With GGA-PBEsol, we obtain for a neutral missing molybdenum atom (site 2 of 2) in MoP (molybdenum phosphide) (#194) (32-atom cell) an average displacement of first-nearest-neighbor atoms away from the defect site of -0.077 angstrom and a displacement d_max of the most displaced host atom of 0.077 angstrom. Calculations on a neutral tellurium-on-cadmium antisite defect in Cd₂MgSTe₂ (#119) (30-atom cell) with GGA-PBE yield an average displacement of first-nearest-neighbor atoms away from the defect site of 0.121 angstrom and a displacement d_max of the most displaced host atom of 0.356 angstrom. Calculations on a neutral Ir-on-Nb antisite in Nb3Ir (Pm-3n) (32-atom cell) with r²SCAN yield an average displacement of first-nearest-neighbor atoms away from the defect site of -0.012 angstrom and a displacement d_max of the most displaced host atom of 0.049 angstrom. With DFT-LDA, we obtain for a neutral Si vacancy in SnSiO4 (P-421m) (24-atom cell) an average displacement of first-nearest-neighbor atoms away from the defect site of 0.156 angstrom and a displacement d_max of the most displaced host atom of 0.681 angstrom. With r²SCAN, we obtain for a neutral missing tellurium atom (site 1 of 2) in Zn₆Te₅Se (#157) (36-atom cell) an average displacement of first-nearest-neighbor atoms away from the defect site of -0.337 angstrom and a displacement d_max of the most displaced host atom of 0.760 angstrom. With GGA-PBE, we obtain for a neutral germanium-on-tin antisite defect in ordered Sn₀.₂₅Ge₀.₇₅ (#115) (32-atom cell) an average displacement of first-nearest-neighbor atoms away from the defect site of -0.128 angstrom and a displacement d_max of the most displaced host atom of 0.128 angstrom. With rev-vdW-DF2, we obtain for a neutral missing sulfur atom (next to 3 Mo) in ordered Mo₀.₅W₀.₅S₂ (#187) (under +1.6% of biaxial strain in the (0001) plane, 24-atom cell) an average displacement of first-nearest-neighbor atoms away from the defect site of -0.020 angstrom and a displacement d_max of the most displaced host atom of 0.043 angstrom. With GGA-PBE, we obtain for a neutral P vacancy (site 1 of 2) in KYPt2P2 (Pmm2) (24-atom cell) an average displacement of first-nearest-neighbor atoms away from the defect site of 0.357 angstrom and a displacement d_max of the most displaced host atom of 0.571 angstrom. Calculations on a neutral Al vacancy (12-fold site) in LuThAl6 (P-6m2) (24-atom cell) with r²SCAN yield an average displacement of first-nearest-neighbor atoms away from the defect site of -0.004 angstrom and a displacement d_max of the most displaced host atom of 0.045 angstrom. Calculations on a neutral hafnium-on-titanium antisite defect in HfTiCN (#160) (28-atom cell) with GGA-PBE yield an average displacement of first-nearest-neighbor atoms away from the defect site of 0.038 angstrom and a displacement d_max of the most displaced host atom of 0.042 angstrom. With GGA-PBEsol, we obtain for a neutral missing nitrogen atom (site 6 of 8) in GeSi₂N₄ (#6) (28-atom cell) an average displacement of first-nearest-neighbor atoms away from the defect site of -0.098 angstrom and a displacement d_max of the most displaced host atom of 0.299 angstrom. With PBE+D3(BJ), we obtain for a neutral Mo vacancy (next to 2 S and 4 Se) in MoSSe (Cm) (24-atom cell) an average displacement of first-nearest-neighbor atoms away from the defect site of -0.008 angstrom and a displacement d_max of the most displaced host atom of 0.518 angstrom.